O5SrTi2 (#63)
functional: r2SCAN meta-GGA
low-frequency dielectric constant: 65.8

Na4CrSbO6 (C2)
functional: r2SCAN+U, with HSE06's ε∞
low-frequency dielectric constant: 8.8

O5SeW (#14)
functional: r2SCAN+D4
low-frequency dielectric constant: 20.1

NaO3Ru (#62)
functional: r2SCAN, with HSE06's ε∞
low-frequency dielectric constant: 152.1

chalcopyrite copper aluminum ditelluride
functional: HSE06+D3
low-frequency dielectric constant: 9.1

Li2SrCa2Ge2Te4Se2 (R-3m)
functional: r2SCAN+rVV10
low-frequency dielectric constant: 51.7

Bi4As4O11S (Pc)
functional: r2SCAN+D4
low-frequency dielectric constant: 18.7

K2CdGeSe4 (I-42m)
functional: r2SCANh
low-frequency dielectric constant: 8.5

baddeleyite titanium dioxide
functional: r2SCANh
low-frequency dielectric constant: 25.2
experimental value: TiO2 (tetragonal): static permittivity 100 (at 1 MHz)

Ti2PoO6 (C2)
functional: HSE06 hybrid DFT
low-frequency dielectric constant: 69.5

Ge5Mn4O20Ti3 (#2)
functional: r2SCAN+U, with HSE06's ε∞
low-frequency dielectric constant: 20.6

Bi2S3 (Pnma)
functional: HSE06+D3
low-frequency dielectric constant: 64.8
experimental value: static permittivity 100 (single crystal)